With r²SCAN+D3(BJ)-ATM, we obtain for As2 Ba3 O8 in R-3m a mean electronic relative permittivity of 3.289, a long-wavelength refractive index (mean over directions) of 1.814 and a birefringence (extraordinary less ordinary index) of 0.017.